First-principles data

Compound & Symmetry & Method & Area-weighted mean surface energy from the Wulff construction [J m⁻²] & Wulff area ratio A_{hkl}/A_total for the dominant form [%] & Flatness of the minimum-surface-energy crystal shape & Elongation ratio of the Wulff shape & Sphericity (Wulff construction) & 5 nm particle formation energy [eV/atom] \\
\hline
CaIrO3 & Pnma & r²SCAN & 1.45 & 30 & 1.11 & 1.01 & 0.95 & -1.730 \\